Computed values

formula; symmetry; system; measured; theory; remark; result
C15H10O2; P-1; at 3 GPa; -; rVV10; -; electron effective mass 1.37 electron masses
Ba9Te2SeC9; P-62m; -; -; SevenNet-l3i5 (machine-learned potential); -; bulk modulus 31 GPa
orthorhombic AgAu2CaIn3Y2; Ima2; -; -; BEEF-vdW; doubtful: it includes the strain energy of another functional's geometry; energy relative to the Amm2 order -4.164 meV/atom
2H-CuO2Y; P63/mmc; -1.2% biaxial strain in the (10-10) plane; unstrained CuO2Y (phase not stated): optical gap = 3.5 eV; HSE06; -; calculated band gap 3.89 eV